collision-limit rate theory on r²SCAN-D4//ωB97X-D3(BJ) predicts that the gas-phase protolysis Cu(acac)2 + CH3OH → Cu(CH3O)(acac) + Hacac (Hacac: acetylacetone (enol), acac: acetylacetonate) (remark: the same calculation in ωB97M-V missed its lab check on rates; no saddle was found, and the real rate may be far lower) has a base-10 logarithm of an upper limit to the limiting high-pressure rate constant k_∞ in cm³ molecule⁻¹ s⁻¹ at 100 °C of -20.7, a base-10 logarithm of an upper limit to the limiting high-pressure rate constant k_∞ in cm³ molecule⁻¹ s⁻¹ at 200 °C of -17.8, a base-10 logarithm of an upper limit to the limiting high-pressure rate constant k_∞ in cm³ molecule⁻¹ s⁻¹ at 300 °C of -16.0 and a base-10 logarithm of an upper limit to the limiting high-pressure rate constant k_∞ in cm³ molecule⁻¹ s⁻¹ at 400 °C of -14.6.

collision theory for hard spheres 5 Å across gives the homogeneous gas reaction in which RuF5 and Zn(C2H5)2 swap ligands to yield Ru(C2H5)F4 and Zn(C2H5)F (remark: not checked against measurements; no saddle was found, and the real rate may be far lower) a base-10 logarithm of an upper limit to the limiting high-pressure rate constant k_∞ in cm³ molecule⁻¹ s⁻¹ at 100 °C of -9.6, a base-10 logarithm of an upper limit to the limiting high-pressure rate constant k_∞ in cm³ molecule⁻¹ s⁻¹ at 200 °C of -9.5, a base-10 logarithm of an upper limit to the limiting high-pressure rate constant k_∞ in cm³ molecule⁻¹ s⁻¹ at 300 °C of -9.5 and a base-10 logarithm of an upper limit to the limiting high-pressure rate constant k_∞ in cm³ molecule⁻¹ s⁻¹ at 400 °C of -9.5.

collision-limit rate theory on ωB97M-V//ωB97X-D3(BJ) gives the gas-phase ligand exchange Rh(CH2CHCH2)(CO)2 + Zn(C2H5)2 → Rh(C2H5)(CO)2 + Zn(CH2CHCH2)(C2H5) (remark: not checked against measurements; no saddle was found, and the real rate may be far lower; one step's saddle wasn't found in DFT) a base-10 logarithm of an upper limit to the limiting high-pressure rate constant k_∞ in cm³ molecule⁻¹ s⁻¹ at 100 °C of -22.0, a base-10 logarithm of an upper limit to the limiting high-pressure rate constant k_∞ in cm³ molecule⁻¹ s⁻¹ at 200 °C of -19.2, a base-10 logarithm of an upper limit to the limiting high-pressure rate constant k_∞ in cm³ molecule⁻¹ s⁻¹ at 300 °C of -17.4 and a base-10 logarithm of an upper limit to the limiting high-pressure rate constant k_∞ in cm³ molecule⁻¹ s⁻¹ at 400 °C of -16.1.

collision-limit rate theory on PW6B95-D3(BJ)//ωB97X-D3(BJ) gives the homogeneous gas reaction in which NiCl2 and AlH3 swap ligands to yield NiHCl and AlH2Cl (remark: not checked against measurements; no saddle was found, and the real rate may be far lower; the pair may be trapped as a complex) a base-10 logarithm of an upper limit to the limiting high-pressure rate constant k_∞ in cm³ molecule⁻¹ s⁻¹ at 100 °C of -9.3, a base-10 logarithm of an upper limit to the limiting high-pressure rate constant k_∞ in cm³ molecule⁻¹ s⁻¹ at 200 °C of -9.3, a base-10 logarithm of an upper limit to the limiting high-pressure rate constant k_∞ in cm³ molecule⁻¹ s⁻¹ at 300 °C of -9.3 and a base-10 logarithm of an upper limit to the limiting high-pressure rate constant k_∞ in cm³ molecule⁻¹ s⁻¹ at 400 °C of -9.2.

collision-limit rate theory on r²SCAN-D4//ωB97X-D3(BJ) gives gas-phase ligand exchange between Ni(CH2CHCH2)Cp and BH3 to form NiHCp and BH2CH2CHCH2 (remark: not checked against measurements; no saddle was found, and the real rate may be far lower; needs a change of spin, so may be far slower) a triplet-channel upper bound on log₁₀[k_∞(100 °C)/(cm³ molecule⁻¹ s⁻¹)] of -22.0, a triplet-channel upper bound on log₁₀[k_∞(200 °C)/(cm³ molecule⁻¹ s⁻¹)] of -18.6, a triplet-channel upper bound on log₁₀[k_∞(300 °C)/(cm³ molecule⁻¹ s⁻¹)] of -16.4 and a triplet-channel upper bound on log₁₀[k_∞(400 °C)/(cm³ molecule⁻¹ s⁻¹)] of -14.8.

collision theory for hard spheres 5 Å across predicts that the gas-phase oxidative addition Ru(cymene) + SiH2Cl2 → RuH(SiHCl2)(cymene) (cymene: p-cymene) (remark: not checked against measurements; no saddle was found, and the real rate may be far lower; needs a change of spin, so may be far slower; may be far slower at low pressure) has a base-10 logarithm of an upper bound to the singlet-path bimolecular rate constant in cm³ molecule⁻¹ s⁻¹ at 100 °C in the high-pressure limit of -9.6, a base-10 logarithm of an upper bound to the singlet-path bimolecular rate constant in cm³ molecule⁻¹ s⁻¹ at 200 °C in the high-pressure limit of -9.5, a base-10 logarithm of an upper bound to the singlet-path bimolecular rate constant in cm³ molecule⁻¹ s⁻¹ at 300 °C in the high-pressure limit of -9.5 and a base-10 logarithm of an upper bound to the singlet-path bimolecular rate constant in cm³ molecule⁻¹ s⁻¹ at 400 °C in the high-pressure limit of -9.5.

collision-limit rate theory on CCSD(T)//ωB97X-D3(BJ) predicts that the gas-phase ligand exchange ScCl3 + AlI3 → ScCl2I + AlClI2 (remark: not checked against measurements; no saddle was found, and the real rate may be far lower; one step's saddle wasn't found in DFT; the pair may be trapped as a complex) has a base-10 logarithm of an upper limit to the limiting high-pressure rate constant k_∞ in cm³ molecule⁻¹ s⁻¹ at 100 °C of -9.7, a base-10 logarithm of an upper limit to the limiting high-pressure rate constant k_∞ in cm³ molecule⁻¹ s⁻¹ at 200 °C of -9.7, a base-10 logarithm of an upper limit to the limiting high-pressure rate constant k_∞ in cm³ molecule⁻¹ s⁻¹ at 300 °C of -9.6 and a base-10 logarithm of an upper limit to the limiting high-pressure rate constant k_∞ in cm³ molecule⁻¹ s⁻¹ at 400 °C of -9.6.

collision-limit rate theory on PBE0-D3(BJ)//ωB97X-D3(BJ) predicts that the homogeneous gas reaction in which Nb(CH3)3Cl2 and AlH3 swap ligands to yield NbH(CH3)3Cl and AlH2Cl (remark: not checked against measurements; no saddle was found, and the real rate may be far lower) has a base-10 logarithm of an upper limit to the limiting high-pressure rate constant k_∞ in cm³ molecule⁻¹ s⁻¹ at 100 °C of -9.4, a base-10 logarithm of an upper limit to the limiting high-pressure rate constant k_∞ in cm³ molecule⁻¹ s⁻¹ at 200 °C of -9.4, a base-10 logarithm of an upper limit to the limiting high-pressure rate constant k_∞ in cm³ molecule⁻¹ s⁻¹ at 300 °C of -9.3 and a base-10 logarithm of an upper limit to the limiting high-pressure rate constant k_∞ in cm³ molecule⁻¹ s⁻¹ at 400 °C of -9.3.

collision theory for hard spheres 5 Å across gives the homogeneous gas reaction in which TaCl5 and AlH3 swap ligands to yield TaHCl4 and AlH2Cl (remark: not checked against measurements; no saddle was found, and the real rate may be far lower) a base-10 logarithm of an upper limit to the limiting high-pressure rate constant k_∞ in cm³ molecule⁻¹ s⁻¹ at 100 °C of -9.4, a base-10 logarithm of an upper limit to the limiting high-pressure rate constant k_∞ in cm³ molecule⁻¹ s⁻¹ at 200 °C of -9.3, a base-10 logarithm of an upper limit to the limiting high-pressure rate constant k_∞ in cm³ molecule⁻¹ s⁻¹ at 300 °C of -9.3 and a base-10 logarithm of an upper limit to the limiting high-pressure rate constant k_∞ in cm³ molecule⁻¹ s⁻¹ at 400 °C of -9.2.

collision theory for hard spheres 5 Å across predicts that the homogeneous gas reaction in which Ga(CH3)3 and AlCl3 swap ligands to yield Ga(CH3)2Cl and Al(CH3)Cl2 (remark: not checked against measurements; no saddle was found, and the real rate may be far lower) has a base-10 logarithm of an upper limit to the limiting high-pressure rate constant k_∞ in cm³ molecule⁻¹ s⁻¹ at 100 °C of -9.6, a base-10 logarithm of an upper limit to the limiting high-pressure rate constant k_∞ in cm³ molecule⁻¹ s⁻¹ at 200 °C of -9.5, a base-10 logarithm of an upper limit to the limiting high-pressure rate constant k_∞ in cm³ molecule⁻¹ s⁻¹ at 300 °C of -9.5 and a base-10 logarithm of an upper limit to the limiting high-pressure rate constant k_∞ in cm³ molecule⁻¹ s⁻¹ at 400 °C of -9.4.

collision-limit rate theory on PBE0-D3(BJ)//ωB97X-D3(BJ) predicts that the homogeneous gas reaction in which HfF4 and Al(CH3)2Cl swap ligands to yield HfClF3 and Al(CH3)2F (remark: not checked against measurements; no saddle was found, and the real rate may be far lower; the pair may be trapped as a complex) has a base-10 logarithm of an upper limit to the limiting high-pressure rate constant k_∞ in cm³ molecule⁻¹ s⁻¹ at 100 °C of -9.6, a base-10 logarithm of an upper limit to the limiting high-pressure rate constant k_∞ in cm³ molecule⁻¹ s⁻¹ at 200 °C of -9.6, a base-10 logarithm of an upper limit to the limiting high-pressure rate constant k_∞ in cm³ molecule⁻¹ s⁻¹ at 300 °C of -9.6 and a base-10 logarithm of an upper limit to the limiting high-pressure rate constant k_∞ in cm³ molecule⁻¹ s⁻¹ at 400 °C of -9.5.

collision theory for hard spheres 5 Å across gives the bimolecular gas-phase insertion step SiH2 + InCl3 → In(SiH2Cl)Cl2 (remark: not checked against measurements; no saddle was found, and the real rate may be far lower; may be far slower at low pressure) a base-10 logarithm of an upper limit to the limiting high-pressure rate constant k_∞ in cm³ molecule⁻¹ s⁻¹ at 100 °C of -9.4, a base-10 logarithm of an upper limit to the limiting high-pressure rate constant k_∞ in cm³ molecule⁻¹ s⁻¹ at 200 °C of -9.3, a base-10 logarithm of an upper limit to the limiting high-pressure rate constant k_∞ in cm³ molecule⁻¹ s⁻¹ at 300 °C of -9.3 and a base-10 logarithm of an upper limit to the limiting high-pressure rate constant k_∞ in cm³ molecule⁻¹ s⁻¹ at 400 °C of -9.2.

collision-limit rate theory on ωB97M-V//ωB97X-D3(BJ) predicts that the homogeneous gas reaction in which NbBr5 and Al(CH3)2Cl swap ligands to yield NbBr4Cl and Al(CH3)2Br (remark: not checked against measurements; no saddle was found, and the real rate may be far lower) has a base-10 logarithm of an upper limit to the limiting high-pressure rate constant k_∞ in cm³ molecule⁻¹ s⁻¹ at 100 °C of -9.8, a base-10 logarithm of an upper limit to the limiting high-pressure rate constant k_∞ in cm³ molecule⁻¹ s⁻¹ at 200 °C of -9.7, a base-10 logarithm of an upper limit to the limiting high-pressure rate constant k_∞ in cm³ molecule⁻¹ s⁻¹ at 300 °C of -9.7 and a base-10 logarithm of an upper limit to the limiting high-pressure rate constant k_∞ in cm³ molecule⁻¹ s⁻¹ at 400 °C of -9.6.

collision theory for hard spheres 5 Å across gives the homogeneous gas reaction in which RhCl(CO)2 and AlI3 swap ligands to yield RhI(CO)2 and AlClI2 (remark: not checked against measurements; no saddle was found, and the real rate may be far lower; the pair may be trapped as a complex) a base-10 logarithm of an upper limit to the limiting high-pressure rate constant k_∞ in cm³ molecule⁻¹ s⁻¹ at 100 °C of -9.7, a base-10 logarithm of an upper limit to the limiting high-pressure rate constant k_∞ in cm³ molecule⁻¹ s⁻¹ at 200 °C of -9.7, a base-10 logarithm of an upper limit to the limiting high-pressure rate constant k_∞ in cm³ molecule⁻¹ s⁻¹ at 300 °C of -9.6 and a base-10 logarithm of an upper limit to the limiting high-pressure rate constant k_∞ in cm³ molecule⁻¹ s⁻¹ at 400 °C of -9.6.

collision-limit rate theory on ωB97M-V//ωB97X-D3(BJ) predicts that the homogeneous gas reaction in which TiCl4 and AlH3 swap ligands to yield TiHCl3 and AlH2Cl (remark: not checked against measurements; no saddle was found, and the real rate may be far lower) has a base-10 logarithm of an upper limit to the limiting high-pressure rate constant k_∞ in cm³ molecule⁻¹ s⁻¹ at 100 °C of -9.4, a base-10 logarithm of an upper limit to the limiting high-pressure rate constant k_∞ in cm³ molecule⁻¹ s⁻¹ at 200 °C of -9.3, a base-10 logarithm of an upper limit to the limiting high-pressure rate constant k_∞ in cm³ molecule⁻¹ s⁻¹ at 300 °C of -9.3 and a base-10 logarithm of an upper limit to the limiting high-pressure rate constant k_∞ in cm³ molecule⁻¹ s⁻¹ at 400 °C of -9.2.

collision-limit rate theory on r²SCAN-D4//ωB97X-D3(BJ) gives the gas-phase ligand exchange Ni(CH2CHCH2)Cp + AlCl3 → NiCpCl + Al(CH2CHCH2)Cl2 (remark: not checked against measurements; no saddle was found, and the real rate may be far lower; needs a change of spin, so may be far slower) a triplet-channel upper bound on log₁₀[k_∞(100 °C)/(cm³ molecule⁻¹ s⁻¹)] of -21.6, a triplet-channel upper bound on log₁₀[k_∞(200 °C)/(cm³ molecule⁻¹ s⁻¹)] of -18.7, a triplet-channel upper bound on log₁₀[k_∞(300 °C)/(cm³ molecule⁻¹ s⁻¹)] of -16.8 and a triplet-channel upper bound on log₁₀[k_∞(400 °C)/(cm³ molecule⁻¹ s⁻¹)] of -15.4.

collision-limit rate theory on CCSD(T)//ωB97X-D3(BJ) gives the gas-phase protolysis ZnCl2 + HN(CH3)2 → Zn(N(CH3)2)Cl + HCl (remark: the same calculation in ωB97M-V missed its lab check on rates; no saddle was found, and the real rate may be far lower) a base-10 logarithm of an upper limit to the limiting high-pressure rate constant k_∞ in cm³ molecule⁻¹ s⁻¹ at 100 °C of -24.4, a base-10 logarithm of an upper limit to the limiting high-pressure rate constant k_∞ in cm³ molecule⁻¹ s⁻¹ at 200 °C of -21.2, a base-10 logarithm of an upper limit to the limiting high-pressure rate constant k_∞ in cm³ molecule⁻¹ s⁻¹ at 300 °C of -19.1 and a base-10 logarithm of an upper limit to the limiting high-pressure rate constant k_∞ in cm³ molecule⁻¹ s⁻¹ at 400 °C of -17.7.

collision-limit rate theory on PBE0-D3(BJ)//ωB97X-D3(BJ) predicts that the SiH(CH3)2 + HBr abstraction channel of the gas-phase Br + SiH2(CH3)2 reaction (remark: no saddle was found, and the real rate may be far lower) has a base-10 logarithm of an upper limit to the limiting high-pressure rate constant k_∞ in cm³ molecule⁻¹ s⁻¹ at 100 °C of -9.8, a base-10 logarithm of an upper limit to the limiting high-pressure rate constant k_∞ in cm³ molecule⁻¹ s⁻¹ at 200 °C of -9.6, a base-10 logarithm of an upper limit to the limiting high-pressure rate constant k_∞ in cm³ molecule⁻¹ s⁻¹ at 300 °C of -9.5 and a base-10 logarithm of an upper limit to the limiting high-pressure rate constant k_∞ in cm³ molecule⁻¹ s⁻¹ at 400 °C of -9.4.

collision-limit rate theory on PBE0-D3(BJ)//ωB97X-D3(BJ) predicts that the gas-phase protolysis ScCl3 + H2O2 → Sc(OOH)Cl2 + HCl (remark: the same calculation in ωB97M-V missed its lab check on rates; no saddle was found, and the real rate may be far lower) has a base-10 logarithm of an upper limit to the limiting high-pressure rate constant k_∞ in cm³ molecule⁻¹ s⁻¹ at 100 °C of -9.4, a base-10 logarithm of an upper limit to the limiting high-pressure rate constant k_∞ in cm³ molecule⁻¹ s⁻¹ at 200 °C of -9.4, a base-10 logarithm of an upper limit to the limiting high-pressure rate constant k_∞ in cm³ molecule⁻¹ s⁻¹ at 300 °C of -9.4 and a base-10 logarithm of an upper limit to the limiting high-pressure rate constant k_∞ in cm³ molecule⁻¹ s⁻¹ at 400 °C of -9.4.

collision theory for hard spheres 5 Å across gives the gas-phase abstraction reaction of MoO2Cl2 with SiH3 to give MoO2Cl and SiH3Cl (remark: not checked against measurements; no saddle was found, and the real rate may be far lower; a second search found a slower path, over a saddle) a base-10 logarithm of an upper limit to the limiting high-pressure rate constant k_∞ in cm³ molecule⁻¹ s⁻¹ at 100 °C of -9.4, a base-10 logarithm of an upper limit to the limiting high-pressure rate constant k_∞ in cm³ molecule⁻¹ s⁻¹ at 200 °C of -9.3, a base-10 logarithm of an upper limit to the limiting high-pressure rate constant k_∞ in cm³ molecule⁻¹ s⁻¹ at 300 °C of -9.3 and a base-10 logarithm of an upper limit to the limiting high-pressure rate constant k_∞ in cm³ molecule⁻¹ s⁻¹ at 400 °C of -9.2.

collision-limit rate theory on PW6B95-D3(BJ)//ωB97X-D3(BJ) predicts that the gas-phase protolysis CuCl + HN(CH3)2 → Cu(N(CH3)2) + HCl (remark: the same calculation in ωB97M-V missed its lab check on rates; no saddle was found, and the real rate may be far lower; the pair may be trapped as a complex) has a base-10 logarithm of an upper limit to the limiting high-pressure rate constant k_∞ in cm³ molecule⁻¹ s⁻¹ at 100 °C of -30.4, a base-10 logarithm of an upper limit to the limiting high-pressure rate constant k_∞ in cm³ molecule⁻¹ s⁻¹ at 200 °C of -25.9, a base-10 logarithm of an upper limit to the limiting high-pressure rate constant k_∞ in cm³ molecule⁻¹ s⁻¹ at 300 °C of -23.0 and a base-10 logarithm of an upper limit to the limiting high-pressure rate constant k_∞ in cm³ molecule⁻¹ s⁻¹ at 400 °C of -20.9.

collision theory for hard spheres 5 Å across gives the gas-phase abstraction reaction of NbCl5 with SiH3 to give NbCl4 and SiH3Cl (remark: not checked against measurements; no saddle was found, and the real rate may be far lower; one step's saddle wasn't found in DFT) a base-10 logarithm of an upper limit to the limiting high-pressure rate constant k_∞ in cm³ molecule⁻¹ s⁻¹ at 100 °C of -9.4, a base-10 logarithm of an upper limit to the limiting high-pressure rate constant k_∞ in cm³ molecule⁻¹ s⁻¹ at 200 °C of -9.3, a base-10 logarithm of an upper limit to the limiting high-pressure rate constant k_∞ in cm³ molecule⁻¹ s⁻¹ at 300 °C of -9.3 and a base-10 logarithm of an upper limit to the limiting high-pressure rate constant k_∞ in cm³ molecule⁻¹ s⁻¹ at 400 °C of -9.3.

collision theory for hard spheres 5 Å across gives the gas-phase oxidative addition Ru(cod)(CO)2 + SiH4 → RuH(SiH3)(cod)(CO)2 (cod: 1,5-cyclooctadiene) (remark: not checked against measurements; no saddle was found, and the real rate may be far lower; may be far slower at low pressure) a base-10 logarithm of an upper limit to the limiting high-pressure rate constant k_∞ in cm³ molecule⁻¹ s⁻¹ at 100 °C of -9.4, a base-10 logarithm of an upper limit to the limiting high-pressure rate constant k_∞ in cm³ molecule⁻¹ s⁻¹ at 200 °C of -9.3, a base-10 logarithm of an upper limit to the limiting high-pressure rate constant k_∞ in cm³ molecule⁻¹ s⁻¹ at 300 °C of -9.3 and a base-10 logarithm of an upper limit to the limiting high-pressure rate constant k_∞ in cm³ molecule⁻¹ s⁻¹ at 400 °C of -9.3.

collision-limit rate theory on ωB97M-V//ωB97X-D3(BJ) gives the homogeneous gas reaction in which TiF4 and AlI3 swap ligands to yield TiF3I and AlFI2 (remark: not checked against measurements; no saddle was found, and the real rate may be far lower) a base-10 logarithm of an upper limit to the limiting high-pressure rate constant k_∞ in cm³ molecule⁻¹ s⁻¹ at 100 °C of -10.2, a base-10 logarithm of an upper limit to the limiting high-pressure rate constant k_∞ in cm³ molecule⁻¹ s⁻¹ at 200 °C of -9.9, a base-10 logarithm of an upper limit to the limiting high-pressure rate constant k_∞ in cm³ molecule⁻¹ s⁻¹ at 300 °C of -9.7 and a base-10 logarithm of an upper limit to the limiting high-pressure rate constant k_∞ in cm³ molecule⁻¹ s⁻¹ at 400 °C of -9.7.

collision-limit rate theory on ωB97M-V//ωB97X-D3(BJ) gives the gas-phase reaction of ScCl3 with (CH3)2NNH2 to form Sc(CH3N(CH3)NH)Cl2 by proton transfer and HCl elimination (remark: this method missed its lab check on rates; no saddle was found, and the real rate may be far lower; the pair may be trapped as a complex) a base-10 logarithm of an upper limit to the limiting high-pressure rate constant k_∞ in cm³ molecule⁻¹ s⁻¹ at 100 °C of -12.2, a base-10 logarithm of an upper limit to the limiting high-pressure rate constant k_∞ in cm³ molecule⁻¹ s⁻¹ at 200 °C of -11.8, a base-10 logarithm of an upper limit to the limiting high-pressure rate constant k_∞ in cm³ molecule⁻¹ s⁻¹ at 300 °C of -11.5 and a base-10 logarithm of an upper limit to the limiting high-pressure rate constant k_∞ in cm³ molecule⁻¹ s⁻¹ at 400 °C of -11.3.

collision theory for hard spheres 5 Å across gives the bimolecular gas-phase insertion step SiF2 + CuCl → Cu(SiClF2) (remark: not checked against measurements; no saddle was found, and the real rate may be far lower; may be far slower at low pressure) a base-10 logarithm of an upper limit to the limiting high-pressure rate constant k_∞ in cm³ molecule⁻¹ s⁻¹ at 100 °C of -9.5, a base-10 logarithm of an upper limit to the limiting high-pressure rate constant k_∞ in cm³ molecule⁻¹ s⁻¹ at 200 °C of -9.4, a base-10 logarithm of an upper limit to the limiting high-pressure rate constant k_∞ in cm³ molecule⁻¹ s⁻¹ at 300 °C of -9.4 and a base-10 logarithm of an upper limit to the limiting high-pressure rate constant k_∞ in cm³ molecule⁻¹ s⁻¹ at 400 °C of -9.3.

collision-limit rate theory on r²SCAN-D4//ωB97X-D3(BJ) predicts that the gas-phase ligand exchange NbF5 + Zn(C2H5)2 → Nb(C2H5)F4 + Zn(C2H5)F (remark: not checked against measurements; no saddle was found, and the real rate may be far lower) has a base-10 logarithm of an upper limit to the limiting high-pressure rate constant k_∞ in cm³ molecule⁻¹ s⁻¹ at 100 °C of -14.4, a base-10 logarithm of an upper limit to the limiting high-pressure rate constant k_∞ in cm³ molecule⁻¹ s⁻¹ at 200 °C of -13.2, a base-10 logarithm of an upper limit to the limiting high-pressure rate constant k_∞ in cm³ molecule⁻¹ s⁻¹ at 300 °C of -12.5 and a base-10 logarithm of an upper limit to the limiting high-pressure rate constant k_∞ in cm³ molecule⁻¹ s⁻¹ at 400 °C of -11.9.

collision theory for hard spheres 5 Å across gives the homogeneous gas reaction in which AlCl3 and Al(C2H5)3 swap ligands to yield Al(C2H5)Cl2 and Al(C2H5)2Cl (remark: not checked against measurements; no saddle was found, and the real rate may be far lower) a base-10 logarithm of an upper limit to the limiting high-pressure rate constant k_∞ in cm³ molecule⁻¹ s⁻¹ at 100 °C of -9.6, a base-10 logarithm of an upper limit to the limiting high-pressure rate constant k_∞ in cm³ molecule⁻¹ s⁻¹ at 200 °C of -9.5, a base-10 logarithm of an upper limit to the limiting high-pressure rate constant k_∞ in cm³ molecule⁻¹ s⁻¹ at 300 °C of -9.5 and a base-10 logarithm of an upper limit to the limiting high-pressure rate constant k_∞ in cm³ molecule⁻¹ s⁻¹ at 400 °C of -9.4.

collision-limit rate theory on PW6B95-D3(BJ)//ωB97X-D3(BJ) predicts that the gas-phase ligand exchange InCl3 + SiH3N(CH3)2 → In(N(CH3)2)Cl2 + SiH3Cl (remark: not checked against measurements; no saddle was found, and the real rate may be far lower; the pair may be trapped as a complex) has a base-10 logarithm of an upper limit to the limiting high-pressure rate constant k_∞ in cm³ molecule⁻¹ s⁻¹ at 100 °C of -16.5, a base-10 logarithm of an upper limit to the limiting high-pressure rate constant k_∞ in cm³ molecule⁻¹ s⁻¹ at 200 °C of -15.1, a base-10 logarithm of an upper limit to the limiting high-pressure rate constant k_∞ in cm³ molecule⁻¹ s⁻¹ at 300 °C of -14.2 and a base-10 logarithm of an upper limit to the limiting high-pressure rate constant k_∞ in cm³ molecule⁻¹ s⁻¹ at 400 °C of -13.6.

collision-limit rate theory on ωB97M-V//ωB97X-D3(BJ) gives ligand exchange between HfF4 and SiH3N(CH3)2 to give Hf(N(CH3)2)F3 and SiH3F in the gas phase (remark: not checked against measurements; no saddle was found, and the real rate may be far lower; a second search found a slower path, over a saddle) a base-10 logarithm of an upper limit to the limiting high-pressure rate constant k_∞ in cm³ molecule⁻¹ s⁻¹ at 100 °C of -12.8, a base-10 logarithm of an upper limit to the limiting high-pressure rate constant k_∞ in cm³ molecule⁻¹ s⁻¹ at 200 °C of -12.0, a base-10 logarithm of an upper limit to the limiting high-pressure rate constant k_∞ in cm³ molecule⁻¹ s⁻¹ at 300 °C of -11.6 and a base-10 logarithm of an upper limit to the limiting high-pressure rate constant k_∞ in cm³ molecule⁻¹ s⁻¹ at 400 °C of -11.2.

collision-limit rate theory on ωB97M-V//ωB97X-D3(BJ) gives the gas-phase protolysis Rh(acac)(cod) + CH3OH → Rh(CH3O)(cod) + Hacac (Hacac: acetylacetone (enol), acac: acetylacetonate, cod: 1,5-cyclooctadiene) (remark: this method missed its lab check on rates; no saddle was found, and the real rate may be far lower) a base-10 logarithm of an upper limit to the limiting high-pressure rate constant k_∞ in cm³ molecule⁻¹ s⁻¹ at 100 °C of -27.0, a base-10 logarithm of an upper limit to the limiting high-pressure rate constant k_∞ in cm³ molecule⁻¹ s⁻¹ at 200 °C of -22.9, a base-10 logarithm of an upper limit to the limiting high-pressure rate constant k_∞ in cm³ molecule⁻¹ s⁻¹ at 300 °C of -20.3 and a base-10 logarithm of an upper limit to the limiting high-pressure rate constant k_∞ in cm³ molecule⁻¹ s⁻¹ at 400 °C of -18.4.

collision-limit rate theory on PBE0-D3(BJ)//ωB97X-D3(BJ) gives the gas-phase ligand exchange ZnCl2 + SiH3N(CH3)2 → Zn(N(CH3)2)Cl + SiH3Cl (remark: not checked against measurements; no saddle was found, and the real rate may be far lower) a base-10 logarithm of an upper limit to the limiting high-pressure rate constant k_∞ in cm³ molecule⁻¹ s⁻¹ at 100 °C of -19.3, a base-10 logarithm of an upper limit to the limiting high-pressure rate constant k_∞ in cm³ molecule⁻¹ s⁻¹ at 200 °C of -17.1, a base-10 logarithm of an upper limit to the limiting high-pressure rate constant k_∞ in cm³ molecule⁻¹ s⁻¹ at 300 °C of -15.7 and a base-10 logarithm of an upper limit to the limiting high-pressure rate constant k_∞ in cm³ molecule⁻¹ s⁻¹ at 400 °C of -14.7.